* zinc-blende boron nitride, complex of a B-site vacancy and a C-on-B substitution, charge 0, spin 1, about Cs symmetry, nucleus: B with 4 N at 1.52 to 1.59 Å, 1.52 Å from the atom with the most spin, mean of 2 alike: r2SCAN on HSE06 geometries (remark: in a test radical the isotropic part was over 25% off the all-electron value) isotropic hyperfine parameter a for ¹¹B -8.55 MHz, b(¹¹B) (A∥ = a + 2b) 1.35 MHz